Simulation summary

Task: estimate the RPBE result for a dangling bond of Si3≡Si• type near the Si(001)/Si<sub>2</sub>N<sub>2</sub>O interface (1.0 Å into the Si from interface 2, total charge 0, reaction: Si• + HF → Si-F + H) (remark: one path at one site in one model; not checked against measurements).
Answer: total-energy change from separated reactants to separated products 0.96 eV

Task: estimate the RPBE result for near-interface C adatom dangling bond over second-layer C, 3 × Si back bonds, SiO<sub>2</sub> on polar 4H-SiC (0.5 Å into the amorphous SiO2 from interface 1, the Si face, (0001), of 4H-SiC against SiO2, total charge 0, reaction: C• + HF → C-F + H) (remark: one path at one site in one model; an end point may not be fully relaxed; not checked against measurements).
Answer: total-energy change from separated reactants to separated products 1.44 eV

Task: estimate the HISS result for a Ga dangling bond (backed by two As and one O) near the interface of Al2O3 on cation-terminated In0.5Ga0.5As(001) (0.5 Å into the In0.5Ga0.5As from interface 1, the upper cation-terminated (001) face of In0.5Ga0.5As against Al2O3, total charge 0, reaction: Ga-H + HCl → Ga-Cl + H2) (remark: one path at one site in one model; an end point may not be fully relaxed; not checked against measurements).
Answer: total-energy change from separated reactants to separated products -0.85 eV

Q: What does RPBE give for Si dangling bond with mixed Ge/O/Si backbonding near the interface of a HfO<sub>2</sub>/SiO<sub>2</sub> stack on Si<sub>0.5</sub>Ge<sub>0.5</sub>(001) pseudomorphic to Si (0.7 Å into the Si0.5Ge0.5 from interface 1, the upper (001) face of Si0.5Ge0.5 against SiO2, total charge 0, reaction: Si• + H2 → Si-H + H) (remark: one path at one site in one model; the same calculation in HSE06 missed its lab check)?
A: The total-energy change from separated reactants to separated products is 1.27 eV.

Q: What does HSE06 give for a two-Si-backed N dangling-bond trap near the Si<sub>3</sub>N<sub>4</sub>-on-Si(001) interface (0.4 Å into the Si from interface 1, total charge 0, reaction: N• + H2 → N-H + H) (remark: one path at one site in one model; not checked against measurements)?
A: The total-energy change from separated reactants to separated products is 0.44 eV.

Q: What does r²SCAN+rVV10 give for a Ge dangling bond with three Ge back-bonds in the near-interface region of Ge(001) covered by GeO<sub>2</sub>, model 2 (0.2 Å into the Ge from interface 2, total charge 0, reaction: Ge• + H2 → Ge-H + H) (remark: one path at one site in one model; not checked against measurements)?
A: The total-energy change from separated reactants to separated products is 1.61 eV.

Q: What does r2SCAN give for an unsaturated bond on a Ga atom bonded to three N atoms, close to the interface of SiO<sub>2</sub> on the polar faces of GaN (0.7 Å into the GaN from interface 1, the Ga face, (0001), of GaN against SiO2, total charge 0, reaction: Ga• + H2 → Ga-H + H) (remark: one path at one site in one model; not checked against measurements)?
A: The total-energy change from separated reactants to separated products is 1.28 eV.